{"compound": "Sc5Mg2Cu2Ag", "space_group": "P4/mbm", "method": "r2SCAN meta-GGA", "CIELAB lightness": 78, "color coordinate a*": -1, "b*": 4, "chroma in the CIE L*a*b* colour space": 4}